{"formula": "ordered BiSbS1.5Te1.5", "case": "Ti_Sb defect (6-fold site) in a sheet, 1 in 4", "xc": "WC", "remark": "doubtful", "ionization energy [eV]": 4.92}
{"formula": "ZrSSe", "sg": "Imma", "case": "(1 1 0) face, 10.7 Å film", "xc": "DFT (r2SCAN)", "ionization energy [eV]": 6.02}
{"formula": "ordered Sr0.5Ca0.5Cd2Sb2", "sg": "C2/m", "case": "(0 1 0) face, 9.4 Å film", "xc": "AM05", "ionization energy [eV]": 3.82}
{"formula": "4H-SiC", "case": "(10-10) face, 5.3 Å film, hydrogen-capped", "xc": "hybrid DFT (HSE06)", "ionization energy [eV]": 5.77}